First-principles data

We ran r2SCAN on carborundum (P6<sub>3</sub>mc) (4H, uniaxial compressive stress along [0001]) (remark: past the first instability in r2SCAN) and found that its σ<sub>true</sub> (compression positive) at compressive strain ε = 24% is 101.4 GPa, its σ<sub>true</sub> (compression positive) at compressive strain ε = 26% is 102.3 GPa, its σ<sub>true</sub> (compression positive) at compressive strain ε = 28% is 101.7 GPa and its σ<sub>true</sub> (compression positive) at compressive strain ε = 30% is 100.5 GPa.

When WSi2 (I4/mmm) (C11b structure, in compression along [110], other stresses relaxed) is calculated with r2SCAN, the σ<sub>true</sub> (compression positive) at compressive strain ε = 12% is 76.5 GPa and the σ<sub>true</sub> (compression positive) at compressive strain ε = 14% is 89.6 GPa.

When wolfram (Im-3m) (under [110] uniaxial compressive stress) is calculated with r2SCAN, the σ<sub>true</sub> (compression positive) at compressive strain ε = 11.2% is 39.5 GPa, the σ<sub>true</sub> (compression positive) at compressive strain ε = 12% is 39.4 GPa, the σ<sub>true</sub> (compression positive) at compressive strain ε = 12.5% is 38.6 GPa, the σ<sub>true</sub> (compression positive) at compressive strain ε = 13% is 36.7 GPa and the σ<sub>true</sub> (compression positive) at compressive strain ε = 14% is 29.6 GPa.

We ran PBEsol on silicon(IV) oxide (P3<sub>1</sub>21) (α-quartz, uniaxial compression along [0001], all other stress components relaxed) and found that its σ<sub>true</sub> (compression positive) at compressive strain ε = 0.8% is 0.75 GPa, its σ<sub>true</sub> (compression positive) at compressive strain ε = 2% is 1.90 GPa, its σ<sub>true</sub> (compression positive) at compressive strain ε = 4% is 3.85 GPa, its σ<sub>true</sub> (compression positive) at compressive strain ε = 6% is 5.90 GPa, its σ<sub>true</sub> (compression positive) at compressive strain ε = 8% is 7.95 GPa and its σ<sub>true</sub> (compression positive) at compressive strain ε = 10% is 9.87 GPa.

We ran PBEsol on TaN (P-6m2) (WC-type structure, in compression along [2-1-10], other stresses relaxed) (remark: past the first instability in r2SCAN) and found that its σ<sub>true</sub> (compression positive) at compressive strain ε = 22% is 276.9 GPa, its σ<sub>true</sub> (compression positive) at compressive strain ε = 22.7% is 281.0 GPa, its σ<sub>true</sub> (compression positive) at compressive strain ε = 23.3% is 280.5 GPa and its σ<sub>true</sub> (compression positive) at compressive strain ε = 24% is 269.2 GPa.

When molybdenum (Im-3m) (under [100] uniaxial compressive stress) is calculated with RPBE, the σ<sub>true</sub> (compression positive) at compressive strain ε = 10.7% is 36.7 GPa, the σ<sub>true</sub> (compression positive) at compressive strain ε = 12% is 35.7 GPa and the σ<sub>true</sub> (compression positive) at compressive strain ε = 14% is 30.3 GPa.

When gallium monoarsenide (F-43m) (under [111] uniaxial compressive stress) is calculated with PBEsol, the σ<sub>true</sub> (compression positive) at compressive strain ε = 0.8% is 1.06 GPa, the σ<sub>true</sub> (compression positive) at compressive strain ε = 2% is 2.66 GPa, the σ<sub>true</sub> (compression positive) at compressive strain ε = 4% is 5.33 GPa, the σ<sub>true</sub> (compression positive) at compressive strain ε = 6% is 8.11 GPa, the σ<sub>true</sub> (compression positive) at compressive strain ε = 8% is 10.5 GPa and the σ<sub>true</sub> (compression positive) at compressive strain ε = 10% is 13.1 GPa.

We ran PBEsol on lithium metaniobate (R3c) (LiNbO<sub>3</sub>-type phase, compressed in the [10-10] direction under uniaxial stress conditions) (remark: past the first instability in r2SCAN) and found that its σ<sub>true</sub> (compression positive) at compressive strain ε = 18% is 40.8 GPa, its σ<sub>true</sub> (compression positive) at compressive strain ε = 20% is 46.0 GPa, its σ<sub>true</sub> (compression positive) at compressive strain ε = 21% is 47.4 GPa and its σ<sub>true</sub> (compression positive) at compressive strain ε = 22% is 45.8 GPa.

When lithium metatantalate (R3c) (LiNbO<sub>3</sub>-type phase, compressed in the [10-10] direction under uniaxial stress conditions) is calculated with r2SCAN, the σ<sub>true</sub> (compression positive) at compressive strain ε = 0.8% is 1.78 GPa, the σ<sub>true</sub> (compression positive) at compressive strain ε = 2% is 4.54 GPa, the σ<sub>true</sub> (compression positive) at compressive strain ε = 4% is 9.38 GPa, the σ<sub>true</sub> (compression positive) at compressive strain ε = 6% is 14.5 GPa, the σ<sub>true</sub> (compression positive) at compressive strain ε = 8% is 19.7 GPa and the σ<sub>true</sub> (compression positive) at compressive strain ε = 10% is 25.2 GPa.

We ran PBEsol on C (Fd-3m) (in compression along [110], other stresses relaxed) and found that its σ<sub>true</sub> (compression positive) at compressive strain ε = 24% is 424.9 GPa.

We ran r2SCAN on trisilicon tetranitride (P6<sub>3</sub>/m) (β-Si<sub>3</sub>N<sub>4</sub> structure, uniaxial compression along [10-10], all other stress components relaxed) and found that its σ<sub>true</sub> (compression positive) at compressive strain ε = 0.8% is 2.74 GPa, its σ<sub>true</sub> (compression positive) at compressive strain ε = 2% is 6.71 GPa, its σ<sub>true</sub> (compression positive) at compressive strain ε = 4% is 13.1 GPa, its σ<sub>true</sub> (compression positive) at compressive strain ε = 6% is 18.9 GPa, its σ<sub>true</sub> (compression positive) at compressive strain ε = 8% is 24.2 GPa and its σ<sub>true</sub> (compression positive) at compressive strain ε = 10% is 28.8 GPa.

When aluminum(III) oxide (R-3c) (corundum structure, uniaxial compression along [0001], all other stress components relaxed) is calculated with RPBE, the σ<sub>true</sub> (compression positive) at compressive strain ε = 0.8% is 3.22 GPa, the σ<sub>true</sub> (compression positive) at compressive strain ε = 2% is 8.14 GPa, the σ<sub>true</sub> (compression positive) at compressive strain ε = 4% is 16.4 GPa, the σ<sub>true</sub> (compression positive) at compressive strain ε = 6% is 24.9 GPa, the σ<sub>true</sub> (compression positive) at compressive strain ε = 8% is 33.2 GPa and the σ<sub>true</sub> (compression positive) at compressive strain ε = 10% is 41.8 GPa.

When elemental rhodium (Fm-3m) (under [111] uniaxial compressive stress) is calculated with RPBE, the σ<sub>true</sub> (compression positive) at compressive strain ε = 0.8% is 3.46 GPa, the σ<sub>true</sub> (compression positive) at compressive strain ε = 2% is 8.99 GPa, the σ<sub>true</sub> (compression positive) at compressive strain ε = 4% is 19.1 GPa, the σ<sub>true</sub> (compression positive) at compressive strain ε = 6% is 30.1 GPa, the σ<sub>true</sub> (compression positive) at compressive strain ε = 8% is 41.2 GPa and the σ<sub>true</sub> (compression positive) at compressive strain ε = 10% is 51.9 GPa.

We ran PBEsol on cobalt metal (P6<sub>3</sub>/mmc) (under [0001] uniaxial compressive stress) and found that its σ<sub>true</sub> (compression positive) at compressive strain ε = 0.8% is 3.47 GPa, its σ<sub>true</sub> (compression positive) at compressive strain ε = 2% is 8.82 GPa, its σ<sub>true</sub> (compression positive) at compressive strain ε = 4% is 18.3 GPa, its σ<sub>true</sub> (compression positive) at compressive strain ε = 6% is 28.1 GPa, its σ<sub>true</sub> (compression positive) at compressive strain ε = 8% is 37.7 GPa and its σ<sub>true</sub> (compression positive) at compressive strain ε = 10% is 44.7 GPa.

When germanium (Fd-3m) (under [100] uniaxial compressive stress) is calculated with r2SCAN, the σ<sub>true</sub> (compression positive) at compressive strain ε = 12% is 9.04 GPa, the σ<sub>true</sub> (compression positive) at compressive strain ε = 14% is 9.61 GPa, the σ<sub>true</sub> (compression positive) at compressive strain ε = 16% is 9.84 GPa, the σ<sub>true</sub> (compression positive) at compressive strain ε = 18% is 10.0 GPa, the σ<sub>true</sub> (compression positive) at compressive strain ε = 20% is 9.96 GPa and the σ<sub>true</sub> (compression positive) at compressive strain ε = 22% is 9.72 GPa.

We ran RPBE on ruthenium monoaluminide (Pm-3m) (under [110] uniaxial compressive stress) (remark: past the first instability in r2SCAN) and found that its σ<sub>true</sub> (compression positive) at compressive strain ε = 12% is 31.8 GPa, its σ<sub>true</sub> (compression positive) at compressive strain ε = 14% is 32.8 GPa, its σ<sub>true</sub> (compression positive) at compressive strain ε = 15% is 32.4 GPa and its σ<sub>true</sub> (compression positive) at compressive strain ε = 16% is 29.1 GPa.

We ran RPBE on iridium (Fm-3m) (under [110] uniaxial compressive stress) (remark: past the first instability in r2SCAN) and found that its σ<sub>true</sub> (compression positive) at compressive strain ε = 30% is 487.0 GPa.

We ran PBEsol on aluminium nitride (P6<sub>3</sub>mc) (B4 structure, compression ∥ [2-1-10], uniaxial stress state) (remark: past the first instability in r2SCAN) and found that its σ<sub>true</sub> (compression positive) at compressive strain ε = 27.6% is 213.5 GPa, its σ<sub>true</sub> (compression positive) at compressive strain ε = 28% is 211.5 GPa, its σ<sub>true</sub> (compression positive) at compressive strain ε = 28.5% is 211.2 GPa, its σ<sub>true</sub> (compression positive) at compressive strain ε = 29% is 203.1 GPa and its σ<sub>true</sub> (compression positive) at compressive strain ε = 30% is 184.7 GPa.

When elemental silicon (Fd-3m) (under [100] uniaxial compressive stress) is calculated with PBEsol, the σ<sub>true</sub> (compression positive) at compressive strain ε = 12% is 9.22 GPa, the σ<sub>true</sub> (compression positive) at compressive strain ε = 14% is 9.61 GPa, the σ<sub>true</sub> (compression positive) at compressive strain ε = 16% is 9.80 GPa, the σ<sub>true</sub> (compression positive) at compressive strain ε = 18% is 9.70 GPa, the σ<sub>true</sub> (compression positive) at compressive strain ε = 20% is 9.60 GPa and the σ<sub>true</sub> (compression positive) at compressive strain ε = 22% is 9.21 GPa.

We ran PBEsol on hafnium(IV) oxide (P2<sub>1</sub>/c) (baddeleyite form with β = 100° and a < b < c, compressive strain applied along [100], remaining strain components free to relax) and found that its σ<sub>true</sub> (compression positive) at compressive strain ε = 0.8% is 1.76 GPa, its σ<sub>true</sub> (compression positive) at compressive strain ε = 2% is 4.29 GPa, its σ<sub>true</sub> (compression positive) at compressive strain ε = 4% is 8.11 GPa, its σ<sub>true</sub> (compression positive) at compressive strain ε = 6% is 11.4 GPa, its σ<sub>true</sub> (compression positive) at compressive strain ε = 8% is 13.8 GPa and its σ<sub>true</sub> (compression positive) at compressive strain ε = 10% is 15.2 GPa.

When aluminium (Fm-3m) (under [110] uniaxial compressive stress) is calculated with r2SCAN (remark: past the first instability in r2SCAN), the σ<sub>true</sub> (compression positive) at compressive strain ε = 25% is 125.5 GPa.

We ran RPBE on cobalt disilicide (Fm-3m) (fluorite, under uniaxial compressive stress in the [111] direction) (remark: past the first instability in r2SCAN) and found that its σ<sub>true</sub> (compression positive) at compressive strain ε = 20% is 52.2 GPa.

We ran PBEsol on elemental tantalum (Im-3m) (under [111] uniaxial compressive stress) and found that its σ<sub>true</sub> (compression positive) at compressive strain ε = 0.8% is 1.68 GPa, its σ<sub>true</sub> (compression positive) at compressive strain ε = 2% is 4.09 GPa, its σ<sub>true</sub> (compression positive) at compressive strain ε = 4% is 7.29 GPa, its σ<sub>true</sub> (compression positive) at compressive strain ε = 6% is 11.2 GPa and its σ<sub>true</sub> (compression positive) at compressive strain ε = 8% is 17.2 GPa.

We ran PBEsol on elemental ruthenium (P6<sub>3</sub>/mmc) (under [2-1-10] uniaxial compressive stress) and found that its σ<sub>true</sub> (compression positive) at compressive strain ε = 12% is 101.4 GPa.

When nickel monosilicide (Pnma) (isostructural with MnP, b axis shortest and c longest, compressed in the [010] direction and otherwise free to deform) is calculated with RPBE (remark: not well converged with the k-mesh, so an early peak may not be real), the σ<sub>true</sub> (compression positive) at compressive strain ε = 27.5% is 30.8 GPa, the σ<sub>true</sub> (compression positive) at compressive strain ε = 28% is 31.3 GPa and the σ<sub>true</sub> (compression positive) at compressive strain ε = 30% is 34.2 GPa.

When titanium(III) nitride (Fm-3m) (under [111] uniaxial compressive stress) is calculated with r2SCAN, the σ<sub>true</sub> (compression positive) at compressive strain ε = 21% is 71.4 GPa and the σ<sub>true</sub> (compression positive) at compressive strain ε = 22% is 69.1 GPa.